DFT results

- LuTaPtZn (P4mm), same cell size and shape as ZrTaPtZn: DFT (PBEsol) D(E) averaged from about 0.2 eV below to about 0.2 eV above E_F 0.802 states/eV per atom, Fermi-surface average of v_F 3.876 10⁵ m/s
- thiospinel CuIr2S4: DFT (PBEsol) (remark: doubtful) D(E) averaged from about 0.4 eV below to about 0.4 eV above E_F 0.499 states/eV per atom
- Al3As2Sb (I-4m2), +2% (001) biaxial strain: DFT (PBEsol) (remark: doubtful) average high-frequency dielectric constant 11.26, polarization-averaged long-wavelength refractive index 3.356
- ordered CuS0.6Se0.4 (R3m): PET-OMat-S (machine-learned potential) bulk modulus B 79 GPa
- L12 Fe3Ni, P = 3 GPa: DFT (PBE) (remark: doubtful) near-E_F spin polarization -63.72 %
- anti-Ruddlesden–Popper Ca4As2O, uniaxial strain ∥ [001]: +2%: DFT (PBEsol) (remark: without LO-TO splitting) top zone-centre optical mode 436 1/cm
- InGaO3 (R32): revPBE heat of formation -1.5 eV/atom
- KAuCl2 (Amm2): revPBE computed energy band gap 0.5 eV
- GaAl2Sb2As (Cm): DFT (PBEsol) ⟨d_NN⟩ (Sb site, 4-fold coordination) 2.636 angstrom
- orthorhombic CrVO4 (Cmcm), uniaxial strain ∥ [001]: -0.5%: PW91 highest spin magnetic moment among all atomic sites 2.909 Bohr magnetons [expt.: unstrained CrVO4 (Cmcm): ordered moment = 2.1 μB (for Cr, 4.2 K)]
- BaPbZr2O6 (Amm2), -1.2% (001) biaxial strain: DFT (PBEsol) lattice constant a 4.108 angstrom, b lattice parameter 8.257 angstrom, c 8.469 angstrom, density ρ 7.202 g cm⁻³, average nearest-neighbour interatomic distance 2.160 angstrom, minimum first-shell coordination distance d_min of O 2.006 angstrom
- ordered ZrS1.5Se0.5 (P3m1): GLLB-SC average electron effective mass 0.62 m_e